First-principles data

Task: estimate the r2SCAN result for the neutral Sn_La defect in LaSnSe [#129] (24-atom host supercell).
Answer: average displacement of first-nearest-neighbor atoms away from the defect site 0.014 angstrom and displacement d_max of the most displaced host atom 0.036 angstrom

Task: estimate the PBEsol result for the (100) surface plane of SnHgS₂ [#2] (t_film = 11.2 Å).
Answer: WF 5.15 eV